Crystal; Symmetry; System; Theory; Remark; Result; expt.
hexagonal WN; P-6m2, hexagonal; -; DFT (LDA); -; density of states within about 0.4 eV of the Fermi level 0.523 states/eV per atom; -
ordered Hf0.5Zr0.5Fe2; P-6m2, hexagonal; neutral missing zirconium atom, 36-atom simulation cell; DFT-PBEsol; -; "density of states within about 0.4 eV of the Fermi level 1.020 states/eV per atom; spin polarisation near the Fermi level -4.82 %; net spin moment of the cell 32.23 μB; largest spin moment on one atom 1.738 μB"; -
Ni3CuAl4; P4/mmm; Pd substituting for Ni (site 2 of 3), 1 in 12; DFT-PBE; -; density of states within about 0.4 eV of the Fermi level 0.320 states/eV per atom; -
NbMoSe4; P-6m2; Sb substituting for Se (next to 3 Nb), 1 in 16; DFT (LDA); -; density of states within about 0.4 eV of the Fermi level 0.384 states/eV per atom; -
Ta4SeS; P4mm; Br substituting for S, 1 in 4; DFT-PBEsol; -; density of states within about 0.4 eV of the Fermi level 0.529 states/eV per atom; -
ZrSeTe; P3m1; -; DFT (LDA); -; density of states within about 0.4 eV of the Fermi level 0.252 states/eV per atom; -
HfTaC2; P4/mmm; neutral C vacancy (next to 4 Hf and 2 Ta), 32-atom cell; DFT-r2SCAN; -; density of states within about 0.4 eV of the Fermi level 0.254 states/eV per atom; -
Pt2Ge; I4/mmm, tetragonal; -; r2SCAN+D3(BJ)-ATM; -; density of states within about 0.4 eV of the Fermi level 0.254 states/eV per atom; -
BiGaTe3; C2/m, monoclinic; -; DFT-r2SCAN; -; density of states within about 0.4 eV of the Fermi level 0.438 states/eV per atom; -
SrBaIrO4; I4mm; -; DFT-PBEsol; doubtful; "density of states within about 0.4 eV of the Fermi level 0.433 states/eV per atom; spin polarisation near the Fermi level -6.29 %; largest spin moment on one atom 0.170 μB"; -
Co2SiO4; Fd-3m; -; DFT-PBEsol; -; "density of states within about 0.4 eV of the Fermi level 0.569 states/eV per atom; spin polarisation near the Fermi level -97.01 %; largest spin moment on one atom 2.576 μB"; Co2SiO4 (Pnma): ordered moment 3.35 μB (single crystal, for Co, Co2 site (4c), neutron diffraction)
CdIrO3; Cmcm, orthorhombic; -; DFT-PBE; -; "density of states within about 0.4 eV of the Fermi level 0.534 states/eV per atom; spin polarisation near the Fermi level -22.46 %; largest spin moment on one atom 0.432 μB"; -